{"formula": "Ca3Ni2Cu2P4", "sg": "P-3m1", "xc": "DFT (r2SCAN)", "occupation n_3d per Ni atom": 8.8, "occupied Ni 3d band centre relative to EF [eV]": -2.32, "occupation n_3d per Cu atom": 9.8, "occupied Cu 3d band centre relative to EF [eV]": -3.58, "occupation n_3p per P atom": 4.4, "occupied P 3p band centre relative to EF [eV]": -3.56}
{"formula": "Pt₄Ac₂LiSi₃", "sg": "#115", "xc": "DFT (r2SCAN)", "occupation n_6d per Ac atom": 2.3, "occupied Ac 6d band centre relative to EF [eV]": -3.29, "occupation n_5f per Ac atom": 0.5, "occupied Ac 5f band centre relative to EF [eV]": -3.38, "occupation n_5d per Pt atom": 9.0, "occupied Pt 5d band centre relative to EF [eV]": -3.80}